DFT results

HSE06 gives CaMgMnF₆ (No. 163) a calculated bandgap of 6.07 eV.